DFT (PBE) gives a Pb atom occupying a Ga lattice site (PbGa) (next to 1 As and 3 Sb) in AlAs2Ga2Sb (P3m1, trigonal) (1 out of 8) (remark: doubtful) a ΔE_sub of 1.5 eV.

DFT (PBEsol) gives neutral Nb on the Ta site (NbTa) (site 1 of 2) in ordered Ta0.5Nb0.5N (Pmm2, orthorhombic) (24 atoms/cell) an avg. 1NN radial relaxation around the defect (+ outward, − inward) of 0.009 angstrom and a maximum host-atom displacement Δr_max of 0.009 angstrom.

DFT (PBEsol) predicts that a neutral vacant F site (VF) (3-fold site) in orthorhombic perovskite sodium magnesium fluoride (40-atom simulation cell, with respect to the elemental phases) has an energy of formation of 6.7 eV.

r2SCAN+D4 gives the (11-20) surface of Li4AgCuSb2 (R3m) (6.9 Å film) a surface energy per unit area of 0.7 J m-2.